Calculated properties

Formula; Space group; Functional; Calculated VBM–CBM gap [eV]
tetragonal F2HgTl; P4/nmm, No. 129; HSE06; 2.43